[DFT-r2SCAN] beta-copper pyrophosphate, (110) surface plane, 10.4 Å thin film (remark: doubtful: it includes the strain energy of another functional's geometry): surface energy = 0.5 J/m2
[DFT-r2SCAN] Nb2CN (Imm2), neutral N vacancy, 32-atom cell: density of states within about 0.4 eV of the Fermi level = 0.465 states/eV per atom
[r²SCAN+D3(BJ)] Hf2SnS6 (P-3m1), neutral tin-on-sulfur antisite (site 3 of 3), 36-atom simulation cell: mean outward shift of the defect site's first shell of neighbours = 0.096 Å, largest shift of a host atom = 0.098 Å
[DFT-PBE] Hf5Zr2N7 (Immm): density of states within about 0.4 eV of the Fermi level = 0.309 states/eV per atom
[DFT-r2SCAN] Mg2TiSiO6 (R3), neutral Ti vacancy, 40-atom cell: calculated widest gap near the Fermi level = 2.252 eV, calculated gap between filled and empty levels = 0.000 eV
[DFT-PBEsol] CdHgTe2 (P3m1), (11-20) surface, 4.6 Å film: electron affinity = 3.4 eV
[r²SCAN+D3(BJ)] SnO (Pmn21), sheet, 4 layers: ionization energy = 5.2 eV; vs measured: SnO (P4/nmm): ionisation energy 4.65 eV (film, p-type, measured in air, photoelectron spectroscopy in air)
[DFT-PBEsol] ordered Sn0.5Ge0.5O2 (Cmmm), neutral germanium vacancy defect, relative to the pure elements, supercell of 24 atoms: defect formation energy = 11.6 eV
[DFT-PBE] TiPtSi (F-43m), iridium substitutional on platinum, 1/8 substitution: lattice constant a = 5.896 Å, mean distance from the doped site to its 8 nearest neighbours = 2.527 Å, change in volume per atom = -0.050 %
[DFT-r2SCAN] tantalum phosphide (TaP) (I41md), (110) surface plane, 8.2 Å thin film (remark: doubtful: it includes the strain energy of another functional's geometry): surface energy = 2.4 J/m2
[DFT-PBEsol] wurtzite magnesium selenide (P63mc), (11-20) surface plane, 8.4 Å thin film: surface energy = 0.5 J/m2
[DFT-r2SCAN] LaCuOS (P4/nmm), (100) surface, 3.9 Å film: electron affinity = 2.7 eV
[DFT-r2SCAN] HfZrN (Pmn21), (100) surface plane, 6.5 Å thin film (remark: doubtful: it includes the strain energy of another functional's geometry): surface energy = 2.5 J/m2
[DFT (LDA)] rhombohedral antimony triiodide (R-3), two-dimensional (2D) nanosheet, 2L: electron affinity = 4.2 eV
[DFT-PBE] AlInO3 (R3c), neutral hydrogen in an interstitial position, 40-atom simulation cell: largest shift of a host atom = 0.154 Å
[HSE06@PBE] BiSbTe3 (P2/m), two-dimensional (2D) nanosheet, 2L: calculated smallest direct gap = 0.846 eV
[AM05] pyrite-type palladium diantimonide, (001) surface plane, 12.9 Å thin film (remark: doubtful: it includes the strain energy of another functional's geometry): surface energy = 0.7 J/m2
[DFT (LDA)] InGaS2 (P-3m1), sheet, 2 layers: ionization energy = 6.1 eV
[DFT-PBEsol] ordered ZnS0.2Te0.8 (R3m), gallium substitutional on zinc (site 2 of 5), 1/20 substitution: substitution energy = 0.7 eV
[DFT-r2SCAN] ordered MgSn0.5Si0.25Ge0.25N2 (P1): highest zone-centre vibration of the computed cell = 821.7 cm⁻¹, energy of mixing from Mg2SnGeN4 and Mg2SnSiN4 in the Pc structure = -0.260 meV/atom
[LDA (VWN)] titanium disulfide (TiS2) (P-3m1) (remark: doubtful): density of states within about 0.2 eV of the Fermi level = 0.206 states/eV per atom
[MACE-MPA-0 (machine-learned potential)] ordered In0.4Ga0.2Al0.4N (R3m), oxygen substitutional on nitrogen (next to 3 Ga and 1 In), 1/15 substitution: substitution energy = -2.3 eV
[MACE-MPA-0 (machine-learned potential)] MnSe2 (Pa-3), (001) surface, 5.8 Å film (remark: not the ground state): surface energy = 0.3 J/m2
[DFT (LDA)] Na4HgP2 (R-3m), neutral P interstitial, 28-atom cell: net spin moment of the cell = 1 μB, largest spin moment on one atom = 0.396 μB